At the DD-r²SCAN level, a Ru-on-Ga substitution ($\mathrm{Ru_{Ga}}$) in gallium(III) phosphide (most stable configuration of each charge state) (remark: not checked against measurements) shows a V$_{rel}$ (q = 0) of -4.0 Å^3, a minimum dE_f/dε over defect orientations for biaxial tensile strain in the (001) plane, charge state 0 of -12 meV/%, a biaxial strain coefficient of the defect formation energy ((001) plane, tensile positive), highest value over all orientations, charge state 0 of 45 meV/%, a strain derivative of the defect formation energy for uniaxial stress along [110] (tensile strain positive), charge state 0, minimum over defect orientations of -41 meV/% and a strain sensitivity of the defect formation energy under [110] uniaxial tensile stress, signed maximum over orientations (q = 0) of 29 meV/%.
At the DD-r²SCAN level, the complex formed by a substitutional Be dopant and a substitutional Ge dopant ($\mathrm{Be_{C}}$–$\mathrm{Ge_{C}}$) in cubic diamond (carbon) (most stable configuration of each charge state) (remark: the pair may not be bound) shows a V$_{rel}$ (q = -2, E$_{F}$ = VBM) of 14.3 Å^3, a relaxation volume of the defect with charge -2, electron chemical potential at the CBM of 12.6 Å^3, a formation energy shift per percent of tensile biaxial (001) strain, q = -2, at E$_{F}$ = E$_{V}$ of -749 meV/%, a rate of change of the formation energy with uniaxial-stress tensile strain along [110], q = -2, Fermi energy at the valence band edge, lowest value over orientations of -382 meV/% and a maximum strain derivative of the defect formation energy over orientations, uniaxial tension along [110], charge state -2, Fermi level at the VBM of -359 meV/%.
According to DFT-PBEsol, the complex formed by a Co-on-Ta substitution and a Ta monovacancy ($\mathrm{Co_{Ta}}$–$\mathrm{V_{Ta}}$) in θ-tantalum mononitride [No. 187] (in the lowest-energy configuration along its migration path) (remark: a rival form or path lies close; a doubtful electronic state; not checked against measurements) has a relaxation volume of -6.8 Å^3.
According to DFT-HSE06, the complex formed by a B-on-Ga substitution and a Ga monovacancy ($\mathrm{B_{Ga}}$–$\mathrm{V_{Ga}}$) in gallium(III) antimonide (in the lowest-energy configuration along its migration path) (remark: not checked against measurements) has a V$_{rel}$ (q = -3, E$_{F}$ = VBM) of -44.9 Å^3 and a relaxation volume of the defect with charge -3, electron chemical potential at the CBM of -118.4 Å^3.
According to DFT-r2SCAN, P on C's site next to Sc on Si's site in 4H-SiC [P63mc] (in its lowest form at each charge) (remark: not checked against measurements) has a V$_{rel}$ (q = 0) of 20.4 Å^3, a biaxial strain coefficient of the formation energy, (001) plane, tensile strain positive, charge state q = 0 of -681 meV/% and a strain derivative of the defect formation energy under uniaxial tension along [100], charge state 0 of -272 meV/%.
According to DFT-r2SCAN, the complex formed by an interstitial C atom and an Al monovacancy ($\mathrm{C_{i}}$–$\mathrm{V_{Al}}$) in Cu$_{3}$Al [No. 59] (cell chosen so that a < b) (remark: only metastable, as the same atoms are lower as a pair; another form has nearly the same energy) has a ΔV$_{rel}$, 192-site supercell of 1.0 Å^3, a minimum interatomic distance between the defect atom and Cu of 1.89 Å, an offset of the C atom from the centre of the vacant lattice site of 1.53 Å and a Bader charge on the C point-defect atom of -0.92 e.
According to DFT-r2SCAN, S on O's site next to interstitial H in monoclinic HfO2 [P21/c] (in its lowest form at each charge) (remark: not checked against measurements) has a V$_{rel}$ (q = +1, E$_{F}$ = VBM) of 3.9 Å^3, a relaxation volume of the defect with charge +1, electron chemical potential at the CBM of 4.7 Å^3, a formation energy shift per percent of tensile biaxial (001) strain, q = +1, at E$_{F}$ = E$_{V}$ of -294 meV/% and a strain derivative of the defect formation energy under uniaxial tension along [100], charge state +1, Fermi level at the VBM of 7 meV/%.
According to DD-r²SCAN, the complex formed by a Ge-on-Al substitution and a Mg-on-Al substitution ($\mathrm{Ge_{Al}}$–$\mathrm{Mg_{Al}}$) in aluminium nitride (most stable configuration of each charge state) (remark: not checked against measurements) has a V$_{rel}$ (q = +1, E$_{F}$ = VBM) of 5.7 Å^3, a relaxation volume of the defect with charge +1, electron chemical potential at the CBM of 12.8 Å^3, a formation energy shift per percent of tensile biaxial (001) strain, q = +1, at E$_{F}$ = E$_{V}$ of -59 meV/%, a rate of change of the formation energy with uniaxial-stress tensile strain along [100], q = +1, Fermi energy at the valence band edge, lowest value over orientations of -23 meV/% and a maximum strain derivative of the defect formation energy over orientations, uniaxial tension along [100], charge state +1, Fermi level at the VBM of -20 meV/%.
At the DFT-r2SCAN level, interstitial C in Cu2Al3 [P-3m1] (having pushed one Cu off its site) shows a ΔV$_{rel}$, 180-site supercell of 5.9 Å^3, a minimum interatomic distance between the defect atom and Al of 1.93 Å and a Bader charge on the C point-defect atom of -3.11 e.
According to DD-r²SCAN, the complex formed by a Ge-on-Zr substitution and a Si-on-Zr substitution ($\mathrm{Ge_{Zr}}$–$\mathrm{Si_{Zr}}$) in monoclinic zirconium oxide (most stable configuration of each charge state) (remark: not checked against measurements) has a V$_{rel}$ (q = 0) of -1.0 Å^3, a biaxial strain coefficient of the formation energy, (001) plane, tensile strain positive, charge state q = 0 of 254 meV/% and a strain derivative of the defect formation energy under uniaxial tension along [100], charge state 0 of -22 meV/%.
According to DD-r²SCAN, P on Si's site next to P on Si's site in ZrSiO4 [I41/amd] (in its lowest form at each charge) (remark: not checked against measurements) has a V$_{rel}$ (q = 0) of 2.8 Å^3, a biaxial strain coefficient of the formation energy, (001) plane, tensile strain positive, charge state q = 0 of -21 meV/%, a strain derivative of the defect formation energy for uniaxial stress along [100] (tensile strain positive), charge state 0, minimum over defect orientations of -16 meV/% and a strain sensitivity of the defect formation energy under [100] uniaxial tensile stress, signed maximum over orientations (q = 0) of -5 meV/%.
According to DFT-HSE06, the complex formed by an As-on-Ga antisite defect and a Be-on-Ga substitution ($\mathrm{As_{Ga}}$–$\mathrm{Be_{Ga}}$) in gallium(III) arsenide (most stable configuration of each charge state) has a V$_{rel}$ (q = +1, E$_{F}$ = VBM) of -8.9 Å^3, a relaxation volume of the defect with charge +1, electron chemical potential at the CBM of 9.8 Å^3, a (dE_f/dε_∥)_min over orientations, (001) biaxial strain, tension positive, q = +1, E$_{F}$ = E$_{VBM}$ of 44 meV/%, a (dE_f/dε_∥)_max over orientations, (001) biaxial strain, tension positive, q = +1, E$_{F}$ = E$_{VBM}$ of 50 meV/%, a rate of change of the formation energy with uniaxial-stress tensile strain along [110], q = +1, Fermi energy at the valence band edge, lowest value over orientations of 21 meV/% and a maximum strain derivative of the defect formation energy over orientations, uniaxial tension along [110], charge state +1, Fermi level at the VBM of 24 meV/%.
At the DFT-r2SCAN level, the complex formed by a C-on-O substitution and a Zn-on-Al substitution ($\mathrm{C_{O}}$–$\mathrm{Zn_{Al}}$) in corundum (aluminium oxide) (most stable configuration of each charge state) (remark: not checked against measurements) shows a V$_{rel}$ (q = +2, E$_{F}$ = VBM) of 11.0 Å^3 and a relaxation volume of the defect with charge +2, electron chemical potential at the CBM of 26.9 Å^3.
According to DFT-r2SCAN, the complex formed by a S-on-N substitution and a Si-on-B substitution ($\mathrm{S_{N}}$–$\mathrm{Si_{B}}$) in cubic boron nitride (most stable configuration of each charge state) (remark: the pair may not be bound; not checked against measurements) has a V$_{rel}$ (q = +1, E$_{F}$ = VBM) of 17.2 Å^3, a relaxation volume of the defect with charge +1, electron chemical potential at the CBM of 17.7 Å^3, a formation energy shift per percent of tensile biaxial (001) strain, q = +1, at E$_{F}$ = E$_{V}$ of -660 meV/%, a rate of change of the formation energy with uniaxial-stress tensile strain along [110], q = +1, Fermi energy at the valence band edge, lowest value over orientations of -360 meV/% and a maximum strain derivative of the defect formation energy over orientations, uniaxial tension along [110], charge state +1, Fermi level at the VBM of -304 meV/%.
At the DD-r²SCAN level, the complex formed by a substitutional As dopant and a substitutional Sb dopant ($\mathrm{As_{Ge}}$–$\mathrm{Sb_{Ge}}$) in germanium (most stable configuration of each charge state) (remark: the pair may not be bound) shows a V$_{rel}$ (q = +2, E$_{F}$ = VBM) of 16.8 Å^3, a relaxation volume of the defect with charge +2, electron chemical potential at the CBM of 32.3 Å^3, a formation energy shift per percent of tensile biaxial (001) strain, q = +2, at E$_{F}$ = E$_{V}$ of -101 meV/%, a rate of change of the formation energy with uniaxial-stress tensile strain along [110], q = +2, Fermi energy at the valence band edge, lowest value over orientations of -51 meV/% and a maximum strain derivative of the defect formation energy over orientations, uniaxial tension along [110], charge state +2, Fermi level at the VBM of -48 meV/%.
At the DFT-r2SCAN level, the complex formed by a Ca-on-Ga substitution and a Sn-on-Ga substitution ($\mathrm{Ca_{Ga}}$–$\mathrm{Sn_{Ga}}$) in monoclinic gallia (most stable configuration of each charge state) (remark: not checked against measurements) shows a V$_{rel}$ (q = 0) of 18.1 Å^3, a biaxial strain coefficient of the formation energy, (001) plane, tensile strain positive, charge state q = 0 of -312 meV/% and a strain derivative of the defect formation energy under uniaxial tension along [100], charge state 0 of -60 meV/%.
At the DFT-r2SCAN level, the complex formed by an Al-on-Si substitution and a Mg-on-Si substitution ($\mathrm{Al_{Si}}$–$\mathrm{Mg_{Si}}$) in α-quartz silicon dioxide [No. 154] (most stable configuration of each charge state) (remark: depends on the cell's size; not checked against measurements) shows a V$_{rel}$ (q = -1, E$_{F}$ = VBM) of 25.3 Å^3, a relaxation volume of the defect with charge -1, electron chemical potential at the CBM of 10.4 Å^3, a formation energy shift per percent of tensile biaxial (001) strain, q = -1, at E$_{F}$ = E$_{V}$ of -172 meV/%, a rate of change of the formation energy with uniaxial-stress tensile strain along [100], q = -1, Fermi energy at the valence band edge, lowest value over orientations of -111 meV/% and a maximum strain derivative of the defect formation energy over orientations, uniaxial tension along [100], charge state -1, Fermi level at the VBM of -9 meV/%.
According to DFT-HSE06, the complex formed by a P-on-Si substitution and a Si monovacancy ($\mathrm{P_{Si}}$–$\mathrm{V_{Si}}$) in zinc-blende Si$_{0.5}$Ge$_{0.5}$ (ordered phase of the alloy, minimum-energy defect configuration at each q) (remark: the spin is unsure; not checked against measurements) has a V$_{rel}$ (q = 0) of -17.4 Å^3, a minimum dE_f/dε over defect orientations for biaxial tensile strain in the (001) plane, charge state 0 of 37 meV/%, a biaxial strain coefficient of the defect formation energy ((001) plane, tensile positive), highest value over all orientations, charge state 0 of 231 meV/%, a strain derivative of the defect formation energy for uniaxial stress along [110] (tensile strain positive), charge state 0, minimum over defect orientations of -16 meV/% and a strain sensitivity of the defect formation energy under [110] uniaxial tensile stress, signed maximum over orientations (q = 0) of 174 meV/%.
According to DFT-HSE06, Ta on Hf's site next to a vacancy of O in HfZrO4 [Pc] (an ordered alloy, in its lowest form at each charge) (remark: not checked against measurements) has a V$_{rel}$ (q = +1, E$_{F}$ = VBM) of -5.3 Å^3, a relaxation volume of the defect with charge +1, electron chemical potential at the CBM of -3.5 Å^3, a formation energy shift per percent of tensile biaxial (001) strain, q = +1, at E$_{F}$ = E$_{V}$ of 59 meV/% and a strain derivative of the defect formation energy under uniaxial tension along [100], charge state +1, Fermi level at the VBM of -5 meV/%.
At the DFT-r2SCAN level, the complex formed by an Al-on-Sc substitution and a Zr-on-Sc substitution ($\mathrm{Al_{Sc}}$–$\mathrm{Zr_{Sc}}$) in cubic scandium(III) oxide (most stable configuration of each charge state) (remark: not checked against measurements) shows a V$_{rel}$ (q = -1, E$_{F}$ = VBM) of -2.4 Å^3, a relaxation volume of the defect with charge -1, electron chemical potential at the CBM of -3.7 Å^3, a (dE_f/dε_∥)_min over orientations, (001) biaxial strain, tension positive, q = -1, E$_{F}$ = E$_{VBM}$ of 23 meV/%, a (dE_f/dε_∥)_max over orientations, (001) biaxial strain, tension positive, q = -1, E$_{F}$ = E$_{VBM}$ of 39 meV/%, a rate of change of the formation energy with uniaxial-stress tensile strain along [110], q = -1, Fermi energy at the valence band edge, lowest value over orientations of -14 meV/% and a maximum strain derivative of the defect formation energy over orientations, uniaxial tension along [110], charge state -1, Fermi level at the VBM of 31 meV/%.
At the DD-r²SCAN level, the complex formed by a substitutional S dopant and a substitutional Sb dopant ($\mathrm{S_{Si}}$–$\mathrm{Sb_{Si}}$) in elemental silicon (most stable configuration of each charge state) shows a V$_{rel}$ (q = 0) of 9.9 Å^3, a biaxial strain coefficient of the formation energy, (001) plane, tensile strain positive, charge state q = 0 of -77 meV/%, a strain derivative of the defect formation energy for uniaxial stress along [110] (tensile strain positive), charge state 0, minimum over defect orientations of -71 meV/% and a strain sensitivity of the defect formation energy under [110] uniaxial tensile stress, signed maximum over orientations (q = 0) of -1 meV/%.
At the DFT-HSE06 level, Ga on Mg's site next to Li on Mg's site in MgO [Fm-3m] (in its lowest form at each charge) (remark: not checked against measurements) shows a V$_{rel}$ (q = +1, E$_{F}$ = VBM) of -0.6 Å^3 and a relaxation volume of the defect with charge +1, electron chemical potential at the CBM of 9.7 Å^3.
According to DFT-r2SCAN, I migration by the interstitial mechanism in TiAl3 [I4/mmm] (at rest I takes a site of Al and pushes that atom out, at the highest saddle for diffusion in three dimensions, I next to 5 Al and 4 Ti, host Al displaced off the lattice sites) (remark: rough, from a coarse k-mesh) has a relaxation volume of 35.9 Å^3.
At the DFT-r2SCAN level, $\mathrm{F_{i}}$ diffusion in vanadium disilicide [No. 180] (at the highest-energy transition state for diffusion along [001], F coordinated by 2 Si and 1 V) (remark: rough, from a coarse k-mesh) shows a relaxation volume of 14.2 Å^3.